First-principles data

According to r2SCAN with half a core hole, an O atom (neighbours Ga at 1.81 Å (which has 4 O), Ga at 1.87 Å (4 O), Zn at 1.92 Å (4 O); 2.65 Å from the defect) at an O vacancy (charge 0; the missing O was bonded to 1 In, 2 Ga and 1 Zn; nearest metals In at 1.6 Å, Ga at 1.7 Å, Ga at 2.3 Å, Zn at 2.8 Å and Ga at 3.4 Å) in amorphous In-Ga-Zn oxide (In:Ga:Zn = 2:3:1) (remark: such values missed their lab check; a learned potential made the glass) has an O K-edge XAS onset shift vs. the same atom in the defect-free structure of -0.70 eV and an O K-edge absorption centroid shift relative to the same atom without the defect of 0.01 eV. According to r2SCAN on HSE06 geometries, the Y–Cu complex (Y(Hf)–Cuᵢ) in monoclinic hafnium oxide (charge +1, spin 1/2, about C1 symmetry, nucleus: O with 1 Cu at 1.91 Å, 2 Hf at 2.10 to 2.18 Å and 1 Y at 2.26 Å, 1.91 Å from the atom with the most spin) (remark: in a test radical the isotropic part was over 25% off the all-electron value) has a ¹⁷O isotropic hyperfine coupling constant of -42.8 MHz and a ¹⁷O anisotropic HFCC A_aniso (A∥ = A_iso + 2A_aniso) of -18.4 MHz. At the HSE06 level, Cd on Ga's site next to Sc on Ga's site in wurtzite GaN (P63mc) (charge 0, spin 1/2, about Cs symmetry, nucleus: Sc with 4 N at 2.04 to 2.07 Å, part of the defect, 5.2 Å from the atom with the most spin) shows a Voronoi spin population of the atom of 0.005 electrons, a s-projected spin magnetization within the atom's PAW sphere of 0.001 electrons, a spin-up minus spin-down p occupation in the atom's PAW sphere of 0.002 electrons and an atomic d spin population ρ_d (PAW sphere) of 0.005 electrons. At the r2SCAN+rVV10 level, atomic N adsorbed on bare ZrN(100) (coverage 0.73 per nm²) (remark: this method missed its lab check) shows a binding energy to the surface (negative if bound) of -4.54 eV and an adsorption energy relative to ½ N₂ of 0.25 eV. According to r2SCAN molecular dynamics, the recoil ejection of C from the surface of 4H-SiC(0001) with one H on each top Si atom (single trajectory, C bonded to 4 Si atoms of the slab and 2.10 Å lower than the highest atom, given 19.71 eV of kinetic energy along the outward normal, 0.98 nm² supercell, T = 0 K) has a net upward shift of the carbon atom 3.08 fs into the trajectory of 0.54 Å, a net upward shift of the carbon atom 6.42 fs into the trajectory of 1.07 Å, a net upward shift of the carbon atom 9.5 fs into the trajectory of 1.52 Å, a net upward shift of the carbon atom 13.89 fs into the trajectory of 2.05 Å, a net upward shift of the carbon atom 18.87 fs into the trajectory of 2.54 Å and a net upward shift of the carbon atom 25.56 fs into the trajectory of 3.07 Å. According to rev-vdW-DF2, a bilayer of α-In2Se3-type Ga2Te3 (fourfold side up) on α-In2Se3-type Ga2Te3 (fourfold side down) in AbBcA BaCcB stacking (sites lettered from the bottom, anions in capitals) (remark: not checked against measurements; rough, as the gap is nearly or fully closed; a layer's own planes slip at some shifts, so it may keep its form only by symmetry) has a VBM energy with the top-side vacuum level set to zero of -4.502 eV and an energy of the conduction band bottom with the top-side vacuum level set to zero of -4.539 eV. According to rev-vdW-DF2, HCOOH adsorbed on Mo(110) precovered with 1.1 PhMe per nm² (surface cell area 1.75 nm²) has a smallest bond length between O of the adsorbate and Mo of the surface of 2.15 Å, a smallest bond length between C of the adsorbate and Mo of the surface of 2.20 Å, a longest O–C bond in the adsorbed species of 1.48 Å, a C–H bond length in the adsorbate of 1.10 Å and an O–H bond length in the adsorbate of 0.98 Å. At the HSE06 + one-dimensional multiphonon theory level, As on Ga's site in beta-Ga2O3 (C2/m) (on the Ga site with 4 O neighbours at a mean 1.84 Å, net spin 0 μB at charge +2 and 1 μB at charge +1) (remark: one charge is never the lowest (negative U); from an extrapolated curve; other routes probably dominate; such values missed their lab check badly, and real capture can be far faster) shows a direct multiphonon electron capture cross-section at 300 K, charge state +2 of 4.4e-15 cm², a direct multiphonon electron capture cross-section at 150 K, charge state +2 of 2.9e-16 cm², a direct multiphonon electron capture cross-section at 450 K, charge state +2 of 2e-14 cm², an electron capture coefficient C_n at 300 K by direct multiphonon capture, initial charge state +2 of 9.8e-08 cm³/s and an activation energy of the electron capture cross-section near 300 K, charge state +2 of 0.11 eV. According to harmonic transition-state theory on r2SCAN+rVV10//rev-vdW-DF2, the reaction SiH3CH3* → CH3* + SiH3* on Si-terminated tetragonal MoSi2(112) precovered with 1.8 C6H6 per nm² (1.65 nm² cell) (remark: the same calculation in rev-vdW-DF2 missed its lab check on clean surfaces' barriers) has a log10 of the forward rate constant in s⁻¹ at 200 °C of -6.6, a log10 of the forward rate constant in s⁻¹ at 300 °C of -3.6, a log10 of the forward rate constant in s⁻¹ at 400 °C of -1.4 and a log10 of the reactive sticking coefficient at 300 °C, neglecting site blocking by the layer of -15.1. At the detailed balance with unit sticking on rev-vdW-DF2 level, N₂ on the Si/Ti-terminated (0001) surface of Ti₅Si₃ (remark: this method missed its lab check on binding energies; the program warned about an electronic state) shows a base-10 logarithm of the desorption rate constant in s⁻¹ at 200 °C of -9.6, a base-10 logarithm of the desorption rate constant in s⁻¹ at 300 °C of -5.0 and a base-10 logarithm of the desorption rate constant in s⁻¹ at 400 °C of -1.9. At the r2SCAN on HSE06 geometries level, the Zn–H complex (Zn(Sn)–Hᵢ) in rutile tin dioxide (charge 0, spin 1/2, about C1 symmetry, nucleus: Sn with 6 O at 1.99 to 2.16 Å, 2.16 Å from the atom with the most spin) (remark: the isotropic part lacks core polarization) shows a ¹¹⁹Sn isotropic hyperfine parameter of 135 MHz and an anisotropic part (A∥ − a)/2 of the ¹¹⁹Sn hyperfine interaction of 6.35 MHz. At the ωB97M-V/SMD//B3LYP-D4 level, the reaction of the SiO₂ model cluster Si(OSiH₃)₂(OH)-OH with two molecules of HF in water that breaks the Si–O bond (3 additional explicit water molecules, 1 M preassociated etchant, associative pathway) (remark: this method missed its lab check) shows a ΔG‡(25 °C, largest rise from reactants or any earlier minimum) of 60.4 kJ/mol and a per-bond log10 TST rate (rate in s⁻¹) for 1 M preassociated etchant at T = 25 °C of 2.2. At the PW6B95-D3(BJ)//ωB97X-D3(BJ) level, the protonolysis reaction WOF₄(g) + CH₃CH₂OH(g) → WO(CH₃CH₂O)F₃(g) + HF(g) (remark: the same calculation in ωB97M-V missed its lab check on transition metals' reaction enthalpies) shows a molar reaction enthalpy Δ_rH at T = 298 K of -3.9 kJ/mol. At the r2SCAN+rVV10 level, one Ga atom on free-standing monolayer InSe with one Se vacancy in the upper face (at its deepest site) (remark: a lower state that displaces an atom of the sheet isn't counted) shows a net magnetic moment (spin) of 1 Bohr magnetons. According to r2SCAN, a Ga atom (bonded to 4 O; 2.53 Å from the defect) at interstitial H (charge +1; as a hydroxyl; nearest metals Ga at 2.5 Å, Ga at 2.6 Å, Ga at 3.1 Å, Ga at 3.4 Å and Ga at 3.5 Å) in non-crystalline Ga-Zn oxide of metal composition Ga:Zn = 5:1 (remark: such values missed their lab check; a learned potential made the glass) has a C_Q (e²qQ/h) of ⁷¹Ga of -18.8 MHz and an asymmetry parameter of the nuclear quadrupole interaction of 0.83. According to r2SCAN+rVV10, the reaction Zr* + 4 F* + 2 HI(g) → Zr vacancy + ZrF2I2(g) + 2 HF(g) at a top Zr atom (originally bonded to 6 F; already out on the surface, 6.4 Å from its lattice site) on fluorinated (-111)-oriented slab of monoclinic ZrO₂ with 18.0 × 10¹⁴ fluorine atoms per cm² (surface: rebuilt, cell area: 1.33 nm²) (remark: this method missed its lab check on which materials etch; the surface has many rebuilt forms, and lower ones may exist; the surface is metastable, as it has a lower form) has an overall energy of reaction per atom etched of 3.13 eV.